Task: estimate the BEEF-vdW result for As1 Nb2 Rb3 Se11 (Cc, no. 9).
Answer: formation energy -0.76 eV/atom